{"compound": "trigonal TaNbSi₃C₅", "space_group": "P3m1", "system": "Hf_Ta, 1 in 4", "method": "HISS", "electronic density of states near the Fermi level (within about 0.4 eV) [states/eV per atom]": 0.176}
{"compound": "orthorhombic BaIrIn₂", "space_group": "Cmcm", "system": "(001) surface, 16.1 Å film", "method": "PBEsol", "electronic density of states near the Fermi level (within about 0.2 eV) [states/eV per atom]": 0.531}
{"compound": "orthorhombic ZrTi₂N₄", "space_group": "Cmcm", "method": "PBEsol", "electronic density of states near the Fermi level (within about 0.4 eV) [states/eV per atom]": 0.103}
{"compound": "IrPtSi4", "space_group": "Fddd", "system": "Ga substituting for Si, 1 in 16", "method": "SevenNet-l3i5 (machine-learned potential)", "remark": "doubtful: it relaxed to a cell whose proportions differ from the given one's by over 8%", "substitution energy [eV]": -0.05}
{"compound": "orthorhombic CsLi₂Sb", "space_group": "Pmmn", "system": "v_Sb (q = 0), 32-atom cell", "method": "r²SCAN+D3(BJ)-ATM", "calculated widest gap in the density of states around EF [eV]": 0.575, "calculated HOMO-LUMO gap [eV]": 0.000}
{"compound": "tetragonal Pt₃Cu₂", "space_group": "P4/m", "system": "(110) surface, 4.3 Å film", "method": "MEAM (force field)", "surface energy [J m⁻²]": 1.91}
{"compound": "hexagonal GdNiAl", "space_group": "P6̄2m", "method": "WC", "net magnetic moment μ [μB/atom]": 2.37}
{"compound": "tetragonal Sr₂AgCu₃P₄", "space_group": "P4̄m2", "system": "Cu_P (q = 0) (site 1 of 3), 30-atom cell", "method": "vdW-DF2", "electronic density of states near the Fermi level (within about 0.4 eV) [states/eV per atom]": 0.323}